Computed values

When Pca21-phase ZrO2 doped with 12.5% Y and 6.25% Ce (cation-site basis) and containing 3.12% compensating O vacancies (O-site basis) (σ = 0, Zr26Y4Ce2O62 SQS (one configuration), homogeneous P reversal through P4_2/nmc) is calculated with DFT (PBEsol) (remark: the same calculation in r2SCAN+rVV10 missed its lab check; the polar phase is strongly distorted; includes an atom's hop to another site; real films switch at far lower fields), the intrinsic coercive field from the path's steepest slope (forward) is 6.6 MV/cm and the intrinsic coercive field from the path's steepest slope (backward) is 8.2 MV/cm.

We ran r2SCAN+rVV10 on Pca2_1 Hf0.5Zr0.5O2:Sn with 6.25% Sn on the cation sublattice and 1.56% uncompensated O vacancies on the O sublattice (σ = 0, Hf15Zr15Sn2O63 SQS (one configuration), homogeneous P reversal through P4_2/nmc) (remark: this method missed its lab check; real films switch at far lower fields) and found that its intrinsic coercive field from the path's steepest slope (forward) is 11.1 MV/cm and its intrinsic coercive field from the path's steepest slope (backward) is 8.3 MV/cm.

When the polar Pca2₁ phase of ZrO2 with 6.25 cat.% Ti ((111) film with εxx = εyy = -1% in the film plane, one Zr30Ti2O64 SQS supercell, all polar units switched together via the tetragonal phase) is calculated with DFT (r2SCAN) (remark: the same calculation in r2SCAN+rVV10 missed its lab check; real films switch at far lower fields), the intrinsic coercive field from the path's steepest slope (forward) is 8.4 MV/cm and the intrinsic coercive field from the path's steepest slope (backward) is 8.7 MV/cm.

We ran DFT (PBEsol) on polar orthorhombic (Pca21) HfO2 with Ca on 3.12% of the cation sites and compensating vacancies on 1.56% of the O sites ((111) film at 0% biaxial strain, one quasi-random Hf31CaO63 cell, uniform polarization reversal with the polar and spacer layers swapping roles) (remark: the same calculation in r2SCAN+rVV10 missed its lab check; another path to the same state is lower; real films switch at far lower fields) and found that its intrinsic coercive field from the path's steepest slope (forward) is 14.7 MV/cm and its intrinsic coercive field from the path's steepest slope (backward) is 12.6 MV/cm.

We ran DFT-LDA on Pca2_1 HfO2:Si with 3.12% Si on the cation sublattice and 1.56% uncompensated O vacancies on the O sublattice (fully relaxed at zero stress, one Hf31SiO63 special quasirandom structure, uniform switching path that exchanges the polar and spacer layers) (remark: the same calculation in r2SCAN+rVV10 missed its lab check; another path to the same state is lower; real films switch at far lower fields) and found that its intrinsic coercive field from the path's steepest slope (forward) is 21.3 MV/cm and its intrinsic coercive field from the path's steepest slope (backward) is 13.4 MV/cm.

When wurtzite Ga0.75Sc0.25N containing 50 at.% aluminum relative to total cations (stress-free, single Al24Sc12Ga12N48 special quasirandom structure, collective polarization reversal through the hexagonal-BN-like intermediate) is calculated with DFT-LDA (remark: the same calculation in r2SCAN+rVV10 missed its lab check; real films switch at far lower fields), the intrinsic coercive field from the path's steepest slope (forward) is 17.7 MV/cm and the intrinsic coercive field from the path's steepest slope (backward) is 17.3 MV/cm.

When polar orthorhombic (Pca21) Hf0.5Zr0.5O2 with Ti on 3.12% of the cation sites (stress-free, one quasi-random Zr16Hf15TiO64 cell, uniform polarization reversal through the tetragonal structure) is calculated with DFT (PBEsol) (remark: the same calculation in r2SCAN+rVV10 missed its lab check; real films switch at far lower fields), the intrinsic coercive field from the path's steepest slope (forward) is 13.4 MV/cm and the intrinsic coercive field from the path's steepest slope (backward) is 13.0 MV/cm.

When wz-GaN:Zn,Si with 4.17% Zn and 4.17% Si as percentages of all cation sites (stress-free, single Ga44Zn2Si2N48 special quasirandom structure, collective polarization reversal through the hexagonal-BN-like intermediate) is calculated with DFT-LDA (remark: the same calculation in r2SCAN+rVV10 missed its lab check; real films switch at far lower fields), the intrinsic coercive field from the path's steepest slope (forward) is 41.8 MV/cm and the intrinsic coercive field from the path's steepest slope (backward) is 42.2 MV/cm.